interstitial F in amorphous In-Ga-Zn oxide (In:Ga:Zn = 2:2:1), at a site where it rests at charge -1 as a fluoride ion, with F bonded to Ga at 1.96 Å, Ga at 2.15 Å, Fermi level at the conduction band minimum, against ½F2 by HISS (remark: a learned potential made the glass; not checked against measurements; one site in one model) => formation energy in charge state -1 -3.41 eV
CH$_3$CH(CH)NC(CH$_3$)O/Co(0001) adsorption system by rev-vdW-DF2 (remark: this method missed its lab check) => ΔE$_{form}$ (ref. CH$_4$(g), NH$_3$(g), H$_2$O(g), H$_2$(g)) 4.20 eV
one added water molecule (whole or as two hydroxyls) in amorphous InGaZnO4, at a site beside a void where it rests at charge 0 as two hydroxyls, with O bonded to Zn at 2.01 Å, Zn at 2.06 Å, In at 2.20 Å, and O bonded to Ga at 2.02 Å, In at 2.12 Å, Fermi level at the conduction band minimum, against water vapour by HISS (remark: a learned potential made the glass; not checked against measurements, and a related check on crystals missed; without dispersion; one site in one model) => formation energy in charge state 0 -0.85 eV
interstitial H near the interface of amorphous Al2O3 on β-Ga2O3(-201), 1.2 Å into the amorphous Al2O3 from interface 2, bonded to 1 O at charge +1, bonded to 1 Ga at charge -1, Fermi level at the VBM of β-Ga2O3, against H2 molecules by HSE06 (remark: one site in one model; not checked against measurements) => defect formation energy in charge state +1 -3.54 eV, defect formation energy in charge state 0 2.33 eV, defect formation energy in charge state -1 4.54 eV
cyclo[CCHCHCHCHCH] adsorbed on Mo(321) by optB88-vdW//rev-vdW-DF2 (remark: the same calculation in rev-vdW-DF2 missed its lab check) => formation energy referenced to gas-phase CH$_4$ and H$_2$ 4.64 eV
MoH(NH2)Cp2 adsorbed on Mo/N-terminated β-Mo2N(001) by RPBE//rev-vdW-DF2 (remark: the same calculation in rev-vdW-DF2 missed its lab check; some starts fell apart, so it may be short-lived) => reaction energy to form it from solid molybdenum and gaseous CH$_4$, NH$_3$ and H$_2$ 11.95 eV
c-CCCH$_2$CHCHCHCHCH/Cu(111) by r²SCAN+rVV10//rev-vdW-DF2 (remark: the same calculation in rev-vdW-DF2 missed its lab check) => formation energy referenced to gas-phase CH$_4$ and H$_2$ 10.93 eV
adsorbed Ti(NH$_3$) on N/Ti-terminated TiN(100) by RPBE//rev-vdW-DF2 (remark: the same calculation in rev-vdW-DF2 missed its lab check) => ΔE$_{form}$ with Ti(s) and NH$_3$(g) as reference states 1.61 eV
interstitial O in amorphous Ga2O3, at a site where it rests at charge 0 as a peroxide ion, with O bonded to Ga at 1.95 Å, Ga at 2.01 Å, and O bonded to Ga at 2.02 Å, Ga at 2.13 Å, Fermi level at the conduction band minimum, against ½O2 by DD-PBE0 (remark: a learned potential made the glass; not checked against measurements, and a related check on crystals missed; a single hole may be bound too weakly; one site in one model) => formation energy in charge state -1 -0.21 eV
CHCHCHCHCCHC/Ir(111) adsorption system by optB88-vdW//rev-vdW-DF2 (remark: the same calculation in rev-vdW-DF2 missed its lab check) => formation energy referenced to gas-phase CH$_4$ and H$_2$ 6.44 eV
single Cl-for-O substitution in an amorphous oxide with cation composition In:Ga:Zn = 1:2:1, at an O site originally bonded to Zn at 1.93 Å, Zn at 1.94 Å, Zn at 2.01 Å, Ga at 2.02 Å, Fermi level at the conduction band minimum, against ½Cl2 and ½O2 by HISS (remark: a learned potential made the glass; not checked against measurements; one site in one model) => formation energy in charge state +1 1.26 eV, formation energy in charge state -1 3.19 eV
N_O in amorphous Ga-Zn oxide (Ga:Zn = 1:1), at an O site originally bonded to Ga at 1.79 Å, Zn at 1.90 Å, Zn at 1.95 Å, Fermi level at the conduction band minimum, against ½N2 and ½O2 by HSE06 (remark: a learned potential made the glass; not checked against measurements, and a related check on crystals missed; a single hole may be bound too weakly; one site in one model) => formation energy in charge state 0 4.57 eV
molecular O$_2$ trapped interstitially in an amorphous In/Ga/Zn oxide, In:Ga:Zn = 10:1:1, at a site beside a void where it rests at charge 0 as a triplet O2 molecule, with O bonded to In at 2.61 Å, and O bonded to Zn at 2.40 Å, Fermi level at the conduction band minimum, against O2 gas by HSE06 (remark: a learned potential made the glass; not checked against measurements, and a related check on crystals missed; without dispersion; one site in one model) => formation energy in charge state 0 1.71 eV, formation energy in charge state -1 1.17 eV, formation energy in charge state -2 0.77 eV
NH$_2$(ads) on O-precovered Ru(0001) with an O areal density of 11.8 × 10^14 cm⁻², 1.02 nm² cell by r²SCAN+rVV10//rev-vdW-DF2 (remark: the same calculation in rev-vdW-DF2 missed its lab check on clean surfaces) => formation energy referenced to gas-phase NH$_3$ and H$_2$ -0.33 eV, change in adsorption energy relative to the clean surface (positive = weaker binding) 0.48 eV
AlCp adsorbed on Al-terminated Al3Ta(110) by r²SCAN+rVV10//rev-vdW-DF2 (remark: the same calculation in rev-vdW-DF2 missed its lab check) => formation energy (against AlCp(g)) -1.66 eV, formation energy referenced to solid Al and gas-phase CH$_4$ and H$_2$ 6.08 eV
single N-for-O substitution in an amorphous oxide with cation composition In:Ga:Zn = 5:1:6, at an O site originally bonded to Ga at 1.83 Å, Zn at 1.90 Å, In at 2.20 Å, Fermi level at the conduction band minimum, against ½N2 and ½O2 by HSE06 (relaxed in HSE06) (remark: a learned potential made the glass; not checked against measurements, and a related check on crystals missed; one site in one model) => formation energy in charge state +1 4.40 eV, formation energy in charge state 0 4.35 eV, formation energy in charge state -1 4.34 eV
an O vacancy near the interface of amorphous Al2O3 on amorphous InGaZn4O7, 6.4 Å into the amorphous InGaZn4O7 from interface 1, at a site bonded to 1 Ga + 1 In + 2 Zn, Fermi level at the VBM of amorphous InGaZn4O7, against O2 molecules by HISS (remark: one site in one model; not checked against measurements) => defect formation energy in charge state +1 1.06 eV, defect formation energy in charge state 0 3.34 eV
CH$_3$C(CH$_3$)CH$_3$ on N-terminated ε-TaN(10$\bar{1}$1) by rev-vdW-DF2 (remark: this method missed its lab check) => formation energy referenced to gas-phase CH$_4$ and H$_2$ 1.62 eV
a Ga vacancy near the interface of Al2O3 on GaN(0001), 0.8 Å into the GaN from interface 1, the Ga face, (0001), of GaN against Al2O3, at a site bonded to 3 N + 1 O, Fermi level at the VBM of GaN, against α-Ga by HISS (remark: one site in one model; the defect moves or rebonds away from this site; includes a wider rearrangement of the stack; not converged with the cell's size; a hybrid's energy for a metal is a doubtful reference; not checked against measurements) => defect formation energy in charge state +4 0.46 eV, defect formation energy in charge state +3 1.18 eV, defect formation energy in charge state +2 3.07 eV, defect formation energy in charge state +1 5.24 eV
Ni(CH2CHCH2)Cp adsorbed on Ni/Si-terminated NiSi(111) precovered with 13.0 Si per nm², 1.16 nm² cell by rev-vdW-DF2 (remark: this method missed its lab check on clean surfaces) => formation energy (against Ni(CH2CHCH2)Cp(g)) -0.65 eV
C2H5 adsorbed on Hf/N-terminated HfN(100) by rev-vdW-DF2 (remark: this method missed its lab check; the program warned about an electronic state) => formation energy referenced to gas-phase CH$_4$ and H$_2$ 0.64 eV
Cl on O's site in amorphous Ga-Zn oxide (Ga:Zn = 1:5), at an O site originally bonded to Zn at 1.82 Å, Zn at 2.05 Å, Zn at 2.12 Å, Zn at 2.18 Å, Fermi level at the conduction band minimum, against ½Cl2 and ½O2 by HSE06 (relaxed in HSE06) (remark: a learned potential made the glass; not checked against measurements; one site in one model) => formation energy in charge state +1 1.28 eV
CH$_3$CH$_2$CH$_2$ adsorbate on (021)-oriented C49 TiSi$_2$ terminated by its Si plane (lattice constants a < c < b) by optB88-vdW//rev-vdW-DF2 (remark: the same calculation in rev-vdW-DF2 missed its lab check) => formation energy referenced to gas-phase CH$_4$ and H$_2$ 0.93 eV
Cl_O in amorphous In-Zn oxide (In:Zn = 1:2), at an O site originally bonded to Zn at 1.95 Å, Zn at 2.03 Å, In at 2.12 Å, In at 2.51 Å, Fermi level at the conduction band minimum, against ½Cl2 and ½O2 by DD-PBE0 (remark: a learned potential made the glass; not checked against measurements; one site in one model) => formation energy in charge state +1 1.02 eV